First-principles data

formula & space group & case & theory & remark & E$_{vac}$ − E$_F$ [eV] \\
\hline
C$_3$Nb$_2$Ta(0 0 1) slab & Immm, No. 71 & 4.8 Å film & PBE & - & 3.95 \\
TiMo & Cmmm & (100) surface, 7.9 Å film & PBE+rVV10L & - & 3.77 \\
CGa$_2$O(11$\bar{2}$0) slab & P3m1, No. 156 & 9.9 Å film & PBEsol+D3(BJ) & doubtful & 4.99 \\
Al2BP3 & I-4m2 & (100) surface, 5.4 Å film & PBEsol & - & 5.30 \\
W2MoSi6 & C222 & (001) surface, 6.6 Å film & r²SCAN & - & 4.15 \\
BaBiPd$_2$Sb(0 1 0) slab & Pmm2, No. 25 & 17.1 Å film & r²SCAN & - & 3.79 \\
AsBGa$_2$Sb$_2$(1 0 0) slab & Imm2, No. 44 & 5.9 Å film & PBE+D3(BJ) & - & 4.68 \\
FePtNi2 & Pmmm & (110) surface, 8.3 Å film & LDA & - & 5.54 \\
CoNiSi$_4$(11$\bar{2}$0) slab & R$\bar{3}$m, No. 166 & 3.8 Å film & PBE & - & 4.64 \\
2H-NbS$_2$ & - & nanosheet, 2 layers & LDA & - & 6.31 \\
TaRe & Cmmm & (100) surface, 7.9 Å film & LDA & - & 4.32 \\
GePt$_2$Si(0 1 0) slab & Pmc2$_1$, No. 26 & 18.0 Å film & PBEsol & - & 4.70 \\
AgCuIn4 & I422 & (100) surface, 6.9 Å film & PBE & - & 4.02 \\
CoRh(1 0 0) slab & C2/m, No. 12 & 16.6 Å film & LDA & - & 5.28 \\
MoNb$_3$W$_2$(11$\bar{2}$0) slab & P3m1, No. 156 & 6.8 Å film & PBE & - & 4.59 \\
PtPd2Ni3Si3 & Amm2 & (010) surface, 21.0 Å film & PBEsol & - & 4.84 \\